Simulation summary

ωB97M-V//ωB97X-D3(BJ) gives O⁺ elimination from MnO2Cl⁺ in vacuum to yield MnOCl (remark: not checked against measurements; unsure, as CCSD(T) disagrees; the double hybrid and the other functionals disagree; spin-contaminated) a fragmentation energy at 0 K of 5.71 eV. RPBE on r2SCAN+rVV10 geometries gives a ferroelectric o-phase (Pca21) HfO2 (001) layer between two grounded Ti-terminated TiN (111) contacts (single-domain slab with 8 cation planes, rock-salt-structured TiN strained to match it, abrupt contacts, P = 0 for cubic fluorite) (remark: the same calculation in HSE06 missed its lab check) an n-type Schottky barrier with polarisation pointing away from the interface of 1.11 eV, an n-type SBH (polarization into the interface) of 1.12 eV, a p-type SBH (polarization away from the interface) of 3.46 eV and an EF − EV at the interface that the polarisation points towards of 3.46 eV.